C7H5F2NO (space group P21)
functional: r²SCAN+rVV10 shifted to the HSE06 gap
static index of refraction (electronic only): 1.73
electronic contribution to the dielectric constant: 2.99
refractive index at a wavelength of 589 nm: 1.77
double refraction at long wavelengths: 0.303
optical birefringence at 589 nm: 0.342
Abbe value: 25

KF·4H2O (space group #14)
functional: r²SCAN+rVV10 shifted to the HSE06 gap
static index of refraction (electronic only): 1.37
electronic contribution to the dielectric constant: 1.88
refractive index at a wavelength of 589 nm: 1.38
double refraction at long wavelengths: 0.003
optical birefringence at 589 nm: 0.003
Abbe value: 91

Ca4LuO(BO3)3 (space group Cm)
functional: r²SCAN shifted to the HSE06 gap
static index of refraction (electronic only): 1.72
electronic contribution to the dielectric constant: 2.95
refractive index at a wavelength of 589 nm: 1.74
double refraction at long wavelengths: 0.030
optical birefringence at 589 nm: 0.031
Abbe value: 60

Cu4O(PO4)2 (space group #62)
functional: r²SCAN shifted to the HSE06 gap
static index of refraction (electronic only): 1.86
electronic contribution to the dielectric constant: 3.47
refractive index at a wavelength of 589 nm: 1.92
double refraction at long wavelengths: 0.154
optical birefringence at 589 nm: 0.171
Abbe value: 18

FrPbF3 (space group #161)
functional: r²SCAN shifted to the HSE06 gap with spin–orbit coupling
static index of refraction (electronic only): 1.68
electronic contribution to the dielectric constant: 2.84
refractive index at a wavelength of 589 nm: 1.73
double refraction at long wavelengths: 0.002
optical birefringence at 589 nm: 0.000
Abbe value: 20

CsBe2UCl8 (space group #148)
functional: r²SCAN+U shifted to the HSE06 gap
static index of refraction (electronic only): 1.72
electronic contribution to the dielectric constant: 2.95
refractive index at a wavelength of 589 nm: 1.75
double refraction at long wavelengths: 0.007
optical birefringence at 589 nm: 0.009
Abbe value: 29

PbGaCl3 (space group #12)
functional: r²SCAN+rVV10 shifted to the HSE06 gap
static index of refraction (electronic only): 2.08
electronic contribution to the dielectric constant: 4.34
refractive index at a wavelength of 589 nm: 2.17
double refraction at long wavelengths: 0.034
optical birefringence at 589 nm: 0.045
Abbe value: 18

ordered CuIn0.5Ga0.5S2 (space group #121)
functional: r²SCAN shifted to the HSE06 gap
static index of refraction (electronic only): 2.63
electronic contribution to the dielectric constant: 6.90
refractive index at a wavelength of 589 nm: 2.79
double refraction at long wavelengths: 0.082
optical birefringence at 589 nm: 0.166
energy at which direct absorption first reaches 1 per micrometre: 1.46 eV